At the ωB97M-V//PBE0-D3(BJ) level, the gas-phase reaction SeCl(NH2) → SeCl + NH2 (remark: not checked against measurements) shows a ΔH_diss(298 K) of the bond of 257.4 kJ mol⁻¹, a Gibbs free energy of reaction at 298 K and 1 bar of 214 kJ mol⁻¹, a Gibbs free energy of reaction at 500 K and 1 bar of 185 kJ mol⁻¹ and a Gibbs free energy of reaction at 700 K and 1 bar of 156 kJ mol⁻¹.
At the HSE level, interstitial C near the interface of SiO2 on the polar faces of 4H-SiC (0.5 Å into the 4H-SiC from interface 1, the Si face, (0001), of 4H-SiC against SiO2, bonded to 2 C + 1 Si at charge +2, bonded to 1 C + 3 Si at charge -2) (remark: one site in one model; a lower state of another sort isn't counted; this method missed its lab check; includes rebonding) shows a Franck–Condon level for 0 → -1 above the valence band top of 4H-SiC of 3.26 eV, an E_rel (q: 0 → -1, after the vertical transition) of 0.89 eV, a Franck–Condon level for -1 → 0 above the valence band top of 4H-SiC of 1.45 eV, an E_rel (q: -1 → 0, after the vertical transition) of 0.93 eV and a ΔQ (0/-1) of 2.8 amu^½ Å.